crystal, theory, remark, result
a single Pt adatom at a close-packed step of Ir(100), transition-state theory on r²SCAN+rVV10, "this method missed its lab check on barriers; the prefactor is assumed, and may be tenfold off", frequency per pathway of exchange descent at the step edge at 25 °C 2.2e-15 s⁻¹; frequency per pathway of exchange descent at the step edge at 100 °C 5.8e-10 s⁻¹; frequency per pathway of exchange descent at the step edge at 250 °C 0.00087 s⁻¹; frequency per pathway of exchange descent at the step edge at 400 °C 2.3 s⁻¹
a single W adatom at a close-packed step of V(110), transition-state theory on r²SCAN+rVV10 with PBEsol's prefactor, "this method missed its lab check on barriers; the adatom is metastable, as it's lower once it enters or rearranges the surface; the prefactor is assumed, and may be tenfold off; only a scale, as the barrier is under 3 kT", frequency per pathway of exchange descent at the step edge at 25 °C 1.6e+11 s⁻¹; frequency per pathway of exchange descent at the step edge at 100 °C 2.6e+11 s⁻¹; frequency per pathway of exchange descent at the step edge at 250 °C 4.4e+11 s⁻¹; frequency per pathway of exchange descent at the step edge at 400 °C 5.9e+11 s⁻¹
individual Rh adatom at the Hf(0001) B-step with triangular microfacets, transition-state theory on PBEsol, "the same calculation in r2SCAN+rVV10 missed its lab check on barriers; the prefactor is assumed, and may be tenfold off", frequency per pathway of exchange descent at the step edge at 25 °C 1100 s⁻¹; frequency per pathway of exchange descent at the step edge at 100 °C 85000 s⁻¹; frequency per pathway of exchange descent at the step edge at 250 °C 1.2e+07 s⁻¹; frequency per pathway of exchange descent at the step edge at 400 °C 1.9e+08 s⁻¹
"single Fe atom adsorbed at an A-type, square-microfaceted step of Ni(111)", transition-state theory on RPBE, "the same calculation in r2SCAN+rVV10 missed its lab check on barriers; the prefactor is assumed, and may be tenfold off", frequency per pathway of exchange descent at the step edge at 25 °C 9.8e+06 s⁻¹; frequency per pathway of exchange descent at the step edge at 100 °C 1.2e+08 s⁻¹; frequency per pathway of exchange descent at the step edge at 250 °C 2e+09 s⁻¹; frequency per pathway of exchange descent at the step edge at 400 °C 9.9e+09 s⁻¹
individual Ta adatom at the Ru(0001) B-step with triangular microfacets, transition-state theory on RPBE with PBEsol's prefactor, "the same calculation in r2SCAN+rVV10 missed its lab check on barriers; the prefactor is assumed, and may be tenfold off", frequency per pathway of exchange descent at the step edge at 25 °C 12000 s⁻¹; frequency per pathway of exchange descent at the step edge at 100 °C 550000 s⁻¹; frequency per pathway of exchange descent at the step edge at 250 °C 4.2e+07 s⁻¹; frequency per pathway of exchange descent at the step edge at 400 °C 4.7e+08 s⁻¹
a single Nb adatom at a close-packed step of Pt(100), transition-state theory on RPBE with r²SCAN+rVV10's prefactor, "the same calculation in r2SCAN+rVV10 missed its lab check on barriers; the adatom is metastable, as it's lower once it enters or rearranges the surface; the prefactor is assumed, and may be tenfold off", frequency per pathway of exchange descent at the step edge at 25 °C 1.6e+10 s⁻¹; frequency per pathway of exchange descent at the step edge at 100 °C 4.8e+10 s⁻¹; frequency per pathway of exchange descent at the step edge at 250 °C 1.6e+11 s⁻¹